Compound; Method; Remark; Result
splitting of Al(CH₃)₂F* into Al(CH₃)F* and CH₃* on the Ni₂Al₃(101̄1) surface with aluminum as the outermost layer; RPBE//rev-vdW-DF2; -; "forward activation barrier from the adsorbed reactant 0.38 eV; apparent activation energy relative to the gas-phase reactant -0.73 eV"
the reaction AlH(N(CH3)3)* → Al(N(CH3)3)* + H* on Al/Ru-terminated RuAl(110); optB88-vdW//rev-vdW-DF2; the same calculation in rev-vdW-DF2 missed its lab check; forward activation barrier from the adsorbed reactant 0.05 eV